First-principles data

Fm-3m Au(100) on P21/c ZrO2(110) by r²SCAN+rVV10 (remark: this method failed a lab check: work of separation) -> work of separation 0.984 J/m²
C2/m MgV2O6(201) on Fm-3m HfO2(111) by r²SCAN+rVV10 -> work of separation 1.04 J/m², shortest interatomic distance across the interface 1.97 Å, interface dipole potential step ΔV 0.775 eV
Fm-3m Xe(100) on Fd-3m Ge(100) by r²SCAN+rVV10 -> work of separation 0.160 J/m², shortest interatomic distance across the interface 3.83 Å, interface dipole potential step ΔV -0.317 eV
film of tetragonal InGaP2(100) [zincblende (110)] on cubic Lu2Ti2O7(110) by r²SCAN+rVV10 -> work of separation 0.422 J/m², shortest interatomic distance across the interface 1.63 Å, interface dipole potential step ΔV 0.0576 eV
film of rhombohedral AgScO2(0001) on tetragonal InGaP2(112) [zincblende (110)] by r²SCAN+rVV10 -> work of separation 1.49 J/m², shortest interatomic distance across the interface 2.17 Å, interface dipole potential step ΔV -1.46 eV
film of cubic Ge(100) on hexagonal LiO(10-12), lattice match 2 by r²SCAN+rVV10 -> work of separation 2.47 J/m², shortest interatomic distance across the interface 1.72 Å, interface dipole potential step ΔV -0.335 eV
film of tetragonal ZnF2(101) on tetragonal InPS4(100) by r²SCAN+rVV10 -> work of separation 0.590 J/m², shortest interatomic distance across the interface 2.06 Å, interface dipole potential step ΔV -0.167 eV
film of cubic CdTe(111)A on hexagonal MoTe2(0001), lattice match 2 by r²SCAN+rVV10 -> work of separation 0.161 J/m², shortest interatomic distance across the interface 3.61 Å, interface dipole potential step ΔV -0.157 eV